Computed values

Crystal & Space group & Case & Functional & Remark & Calculated band-gap energy [eV] & expt. \\
\hline
In2Te & Cmcm & +2% biaxial strain in the (100) plane & HSE06 & - & 0.00 & - \\
Sc2TiNbO7 & Cm & - & HSE06 & doubtful: a missing or small moment may come from starting with too little spin, or none & 0.00 & - \\
KLaO₂ & P6₃/mmc & - & LDA & - & 3.64 & - \\
Rh₂Ni₃ & Immm & -1.5% (100) biaxial strain & MS-PBEl & - & 0.00 & - \\
ordered Cd₀.₅Mg₀.₅S₀.₅Se₀.₅ & R3m & -0.75% (0001) biaxial strain & HSE06 & - & 2.16 & - \\
MoTiAl₂ & P4/mmm & - & MS2 & - & 0.00 & - \\
ordered AlAs₀.₅Sb₀.₅ & Pmm2 & at the lattice parameters of Ga₂AsSb & PBEsol & - & 0.50 & - \\
Cu2ZnSnSe3Te & Cm & +2.4% biaxial strain in the (001) plane & HSEsol+SOC & doubtful & 0.23 & - \\
In₃BSbAs₃ & R3m & - & HSE06 & doubtful & 0.35 & - \\
InB₃N₂As₂ & Amm2 & - & HSE06 & doubtful: it relaxed to a cell whose proportions differ from the given one's by over 8% & 0.00 & - \\
YIrAl₂ & Cmcm & - & TM & - & 0.00 & - \\
LaAg₂Al₂ & I4/mmm & -0.75% (110) biaxial strain & SCAN+rVV10 & - & 0.00 & - \\
BaCaSn & P4/nmm & - & HSE06 & - & 0.71 & - \\
InAl2Bi3 & Imm2 & - & HSE06 & - & 0.00 & - \\
Y₄Au₃Li & P4/mmm & +2.4% (001) biaxial strain & HSEsol & - & 0.00 & - \\
Ge₂As₂Te₅ & P-3m1 & uniaxially strained by -2.25% along [11-20] & CAM-B3LYP & doubtful & 2.26 & - \\
Rb4Li2BiSb & Amm2 & -3% uniaxial strain along [001] & GW (G0W0 from r²SCAN) & - & 1.41 & - \\
YHfAu₄ & P4/mmm & - & HSE06 & - & 0.00 & - \\
dititanium monoxide & P4₂/mnm & - & PBEsol & - & 0.00 & - \\
ordered Cs₀.₅Rb₁.₅S & P-4m2 & - & HSE06 & - & 2.77 & - \\
HfMo₃N₄ & Pm-3m & - & LDA & - & 0.00 & - \\
zircon (ZrSiO₄) & - & - & TPSSh & - & 5.82 & band gap 6.5 eV (body-centred tetragonal, approximate) \\
ZnSiPSb & Cc & - & r2SCAN & - & 1.11 & - \\
VPd₂Ag & P4/mmm & - & HISS & - & 0.00 & - \\